Crystal	Case	Theory	Remark	Binding energy Eb of the fluorine 1s level with respect to the vacuum level of the surface without adsorbates (calibrated to one measured line) [eV]
HfO2(-111) (monoclinic, hydroxylated, 2.3 terminal OH nm⁻² + 2.3 bridging OH nm⁻²)	F atom (bonded to C; one of 3 alike) of intact adsorbed CF4, surface coverage 0.76 nm⁻²	r2SCAN ΔSCF on r2SCAN+rVV10 geometries	its lab check passed, but had no case like this	694.66
surface-hydroxylated (0001) α-Al2O3 (areal density of bridging OH = 15.3 nm⁻²)	F atom (bonded to Mo; accepting an H bond from O; one of 5 alike) of intact adsorbed MoF6, surface coverage 0.73 nm⁻²	r2SCAN ΔSCF on r2SCAN+rVV10 geometries	its lab check passed, but had no case like this; a bond of the surface opens; less sure, as electrons probably drifted into a level that the hole pulls down	688.84